First-principles data

formula, system, theory, remark, result
amorphous InGaZnO4 generated with a cooling rate of 270 K/ps, "O atom (bonded to 1 Ga and 3 Zn; 3.25 Å from the defect) at interstitial H (charge +1; as a hydroxyl; nearest metals Zn at 2.2 Å, Ga at 2.4 Å, Zn at 2.6 Å, Zn at 2.7 Å and In at 2.7 Å)", HSE06 on r2SCAN geometries, such values missed their lab check; a learned potential made the glass, quadrupole coupling C_Q of ¹⁷O -3.22 MHz
"indium zinc oxide (amorphous, 1 In per 5 Zn)", "O atom (bonded to 1 In and 3 Zn at 1.94 to 2.17 Å), defect-free, melt-quenched sample 2", r2SCAN with semicore states, such values missed their lab check; a learned potential made the glass, quadrupole coupling C_Q of ¹⁷O -1.13 MHz
amorphous indium gallium zinc oxide with an atomic ratio of In:Ga:Zn = 4:2:3, "O atom (bonded to 2 In and 2 Ga; 3.72 Å from the defect) at interstitial H (charge +1; as a hydroxyl; nearest metals Zn at 2.3 Å, Zn at 2.4 Å, Zn at 2.4 Å, In at 2.5 Å and Ga at 3.0 Å)", r2SCAN, such values missed their lab check; a learned potential made the glass, quadrupole coupling C_Q of ¹⁷O 3.47 MHz; field-gradient asymmetry η 0.34
amorphous In-Ga-Zn oxide (In:Ga:Zn = 1:2:1), "O atom (bonded to 2 Ga and 1 Zn; 3.19 Å from the defect) at interstitial H (charge -1; as a hydroxyl; nearest metals Ga at 2.5 Å, Ga at 2.6 Å, Zn at 2.6 Å, In at 2.8 Å and Ga at 2.8 Å)", LAK on r2SCAN geometries, "such values missed their lab check; a learned potential made the glass; it may ionize in a larger cell; metals trap two of the electrons, and in HSE06 such forms are almost never as stable as charge +1", quadrupole coupling C_Q of ¹⁷O 4.53 MHz
amorphous indium gallium zinc oxide with an atomic ratio of In:Ga:Zn = 1:3:2, "O atom (of a hydroxyl; neighbours Zn at 2.04 Å (which has 4 O), In at 2.13 Å (5 O), Zn at 2.36 Å (5 O); H at 0.971 Å; 0.97 Å from the defect) at interstitial H (charge +1; as a hydroxyl; nearest metals Zn at 2.4 Å, Zn at 2.5 Å, In at 2.6 Å, Zn at 2.7 Å and Zn at 3.0 Å)", HSE06 on r2SCAN geometries, such values missed their lab check; a learned potential made the glass, quadrupole coupling C_Q of ¹⁷O -5.98 MHz; field-gradient asymmetry η 0.79
amorphous indium gallium zinc oxide with an atomic ratio of In:Ga:Zn = 3:1:2, "O atom (bonded to 1 In, 1 Ga and 2 Zn; 3.04 Å from the defect) at an O vacancy (charge +2; the missing O was bonded to 2 In and 1 Ga; nearest metals In at 2.3 Å, In at 2.4 Å, Ga at 2.6 Å, Zn at 3.4 Å and Ga at 3.5 Å)", HSE06 on r2SCAN geometries, such values missed their lab check; a learned potential made the glass, quadrupole coupling C_Q of ¹⁷O -3.32 MHz
amorphous In-Zn oxide (In:Zn = 1:2), "O atom (bonded to 2 In and 2 Zn; 3.26 Å from the defect) at interstitial H (charge +1; as a hydroxyl; nearest metals Zn at 2.3 Å, In at 2.6 Å, In at 2.8 Å, In at 2.9 Å and Zn at 3.2 Å)", LAK on r2SCAN geometries, "such values missed their lab check; a learned potential made the glass; the sign means little, as η is near 1", quadrupole coupling C_Q of ¹⁷O 1.62 MHz
"indium zinc oxide (amorphous, 1 In per 1 Zn)", "O atom (bonded to 2 In and 1 Zn; to 3 In and 1 Zn without the defect; 2.17 Å from the defect) at an O vacancy (charge +2; the missing O was bonded to 3 In and 1 Zn; nearest metals Zn at 2.1 Å, In at 2.4 Å, In at 2.6 Å, In at 2.7 Å and Zn at 2.8 Å)", LAK on r2SCAN geometries, such values missed their lab check; a learned potential made the glass, quadrupole coupling C_Q of ¹⁷O 5.14 MHz